First-principles data

With DFT (PBEsol), we obtain for a neutral carbon vacancy defect in Hf₄CN₃ [Pm3̄m] (supercell of 32 atoms) a density of states within about 0.4 eV of the Fermi level of 0.314 states/eV per atom.
With DFT-LDA, we obtain for MnNiGe [P6₃/mmc] (at a (0001) biaxial strain of -2%, indices referred to the ordered structure's axes) a density of states within about 0.4 eV of the Fermi level of 0.756 states/eV per atom, a spin polarisation near the Fermi level of -20.14 % and a largest spin moment on one atom of 2.454 μB.
Calculations on neutral antisite gallium on the boron sublattice (site 2 of 5) in Lu₂AlGaB₈ [Amm2] (supercell of 24 atoms) with DFT (PBEsol) yield a density of states within about 0.4 eV of the Fermi level of 0.145 states/eV per atom.
With rev-vdW-DF2, we obtain for Ta₂NbN₃ [P6̄] (remark: doubtful) a density of states within about 0.4 eV of the Fermi level of 0.123 states/eV per atom.
With DFT (PBEsol), we obtain for neutral antisite tin on the platinum sublattice in fluorite-type PtSn₂ (supercell of 24 atoms) (remark: doubtful) a density of states within about 0.4 eV of the Fermi level of 0.490 states/eV per atom.
With PBE+D3(BJ), we obtain for a neutral tellurium vacancy defect (next to 1 Bi and 2 Sb) in BiSb₃Te₆ [Cm] (supercell of 30 atoms) (remark: doubtful: the average over energy may be far from the value at the Fermi level itself, and can even change the other way) a density of states within about 0.4 eV of the Fermi level of 0.277 states/eV per atom.
With DFT-LDA, we obtain for Ti₂ZrCN₂ [I4mm] a density of states within about 0.4 eV of the Fermi level of 0.322 states/eV per atom.
With DFT (PBEsol), we obtain for TaMoS4 [P-6m2] a density of states within about 0.4 eV of the Fermi level of 0.329 states/eV per atom.
Calculations on TaSiAs [P4/nmm] with optB88-vdW yield a density of states within about 0.4 eV of the Fermi level of 0.245 states/eV per atom.
With r²SCAN+SOC, we obtain for As substituting for Si (6-fold site) in NbReSi [P31m] (1 in 9) a density of states within about 0.4 eV of the Fermi level of 0.456 states/eV per atom.
Calculations on FeNiTlS₂ [I4̄m2] with SCAN (remark: not the ground state) yield a density of states within about 0.4 eV of the Fermi level of 0.673 states/eV per atom, a spin polarisation near the Fermi level of -0.23 % and a largest spin moment on one atom of 2.725 μB.
Calculations on magnesium on the gallium site in Ge₂SbGaTe₅ [P3m1] (1 in every 4 substituted) with rev-vdW-DF2 yield a density of states within about 0.4 eV of the Fermi level of 0.330 states/eV per atom.